First-principles data

* tetragonal zircon BiVO4 in I41/amd, (110) surface, 5.2 Å film: vdW-DF electron affinity 4.5 eV
* B2 YIr in Pm-3m: LDA (remark: doubtful) density of states within about 0.2 eV of the Fermi level 0.253 states/eV per atom, mean Fermi velocity 2.306 10⁵ m/s
* CrI3 in P3112, 2D sheet, 1 layer: LDA electron affinity 4.8 eV
* AlGaO3 in R32: PBE elastic constant C44 94.84 GPa, Poisson's ratio (Hill average) 0.279, longitudinal speed of sound in a polycrystal 8.427 km/s, transverse speed of sound in a polycrystal 4.663 km/s, elastic Debye temperature 732.4 K
* rock-salt AgCl: LDA calculated widest gap near the Fermi level 0.508 eV, calculated gap between filled and empty levels 0.508 eV; vs expt.: band gap = 3.33 eV
* L21 Au2InLu, neutral Va_Lu, 32-atom cell, from the pure elements: PBEsol defect formation energy 3.0 eV
* MoSe2Te2W in Pm, 2D sheet, 1 layer: GLLB-SC calculated smallest direct gap 1.861 eV
* GaO3Y in R32, neutral Va_Ga, 40-atom cell, from the pure elements: PBE (remark: doubtful: it includes the strain energy of another functional's geometry) defect formation energy 7.6 eV
* CoFe(100) slab in Cmmm, 7.0 Å film: PBEsol calculated band gap 0.0 eV; vs expt.: bulk CoFe (phase not stated): band gap = 0 eV (metallic, no gap)
* PdZnZr2 in P4/mmm: revPBE density of states within about 0.2 eV of the Fermi level 0.817 states/eV per atom, mean Fermi velocity 3.521 10⁵ m/s
* Cl8Li4MnNa2 in I4/mmm: r²SCAN+rVV10 net moment 0.3 μB/atom
* NbWO4 in P-421m: PBEsol energy of formation -2.3 eV/atom
* Al3InN4 in P3m1, neutral Va_N (site 3 of 4), 32-atom cell, from the pure elements: PBEsol defect formation energy 5.3 eV
* Ge5Mg2O8Sn in Pm: WC mean electron mass 0.44 m_e
* K3P(0001) slab in P63/mmc, 5.1 Å film: PBEsol ionization energy 2.1 eV
* corundum-type Ga2O3(10-11) slab, 8.3 Å film: MACE-MPA-0 (machine-learned potential) surface energy 1.2 J/m2